Computed values

Q: What does PBE give for rhombohedral Bi2PbO4 (No. 166)?
A: The mass density is 7.91 g/cm3, the energy relative to competing phases is 79 meV/atom and the E_coh is 4.01 eV/atom.

Q: What does r2SCAN+U give for cubic Cr2Li3Na3F12 (No. 230)?
A: The formation energy is -3.1 eV/atom.

Q: What does PBEsol give for Ba2LaVO6 (Cmc21)?
A: The mass density is 5.20 g/cm3.

Task: estimate the HSE06 result for α-Hg3S2Cl2 (I213).
Answer: computed lowest direct bandgap 3.15 eV
Experiment gives it an optical gap of 3.2 eV.

Task: estimate the r2SCAN result for rhombohedral potassium trichlorostannate (No. 161).
Answer: shear modulus of elasticity 2.4 GPa and Young's modulus E 6.4 GPa

Q: What does r2SCAN give for rhombohedral AcNaS2 (No. 166)?
A: The magnetic moment is 0.0 Bohr magnetons per atom.

Task: estimate the HSE06 result for orthorhombic CaLiSb (No. 62).
Answer: computed lowest direct bandgap 1.23 eV

Task: estimate the PBEsol result for orthorhombic Ni4Cu2Si3S9 (No. 44).
Answer: magnetic moment 0.0 Bohr magnetons per atom

Task: estimate the r2SCAN+rVV10 result for hexagonal RhBa3N3 (No. 176).
Answer: maximum directional plasma frequency ωp,max 3.10 eV and plasma frequency anisotropy (ωp,max − ωp,min) 2.48 eV

Q: What does r2SCAN give for triclinic AlBe3LiS5 (No. 1)?
A: The computed electronic band gap is 3.6 eV.

Q: What does HSE06 give for monoclinic Mo2NaP4H (No. 11)?
A: The computed electronic band gap is 1.0 eV.

Task: estimate the r2SCAN+rVV10 result for hexagonal Li6SiAs (No. 187).
Answer: formation energy -0.5 eV/atom

Task: estimate the r2SCAN+rVV10 result for monoclinic VNb3Lu4O16 (No. 3).
Answer: mass density 7.75 g/cm3, energy relative to competing phases 22 meV/atom and E_coh 7.13 eV/atom

Task: estimate the r2SCAN result for CaAgSb (P63mc).
Answer: mass density 5.97 g/cm3, energy relative to competing phases -72 meV/atom and E_coh 3.30 eV/atom

Task: estimate the r2SCAN result for hexagonal Pt2SrBaC6 (No. 183).
Answer: ρph(300 K) along the best-conducting direction (r2SCAN) 4.54 μΩ·cm, resistivity anisotropy ρ_max/ρ_min (r2SCAN) 31.29, ρph(77 K) from Ziman's formula with r2SCAN 0.95 μΩ·cm, r2SCAN phonon-limited TCR at 300 K 0.537 % per K, r2SCAN Drude scattering time τ at 300 K 41.3 fs and unscreened plasma frequency ωp from the r²SCAN functional 4.20 eV

Task: estimate the r2SCAN result for orthorhombic Mg2NaRbF6 (No. 63).
Answer: clamped-ion dielectric permittivity ε(∞) 2.01, min. optical phonon freq. -47 cm^-1 and maximum zone-center phonon frequency with LO-TO splitting 577 cm^-1